## Ga3Al2N2Sb2P in Cm
r2SCAN meta-GGA results
calculated band gap E$_g$: 0.00 eV